Computed values

| crystal | space group | case | functional | calculated bandgap [eV] |
|---|---|---|---|---|
| K2TiRuC6 | Fm-3m | on the lattice of K2TiRuO6 | r2SCAN | 0.00 |
| FeNi5 | P-62m, #189 | - | LDA (VWN) | 0.00 |
| bismuth oxyselenide | I4/mmm, #139 | +1.5% (110) biaxial strain | PBEsol+D3 | 0.35 |
| B2 CoGa | Pm-3m, #221 | - | HSE06 | 0.00 |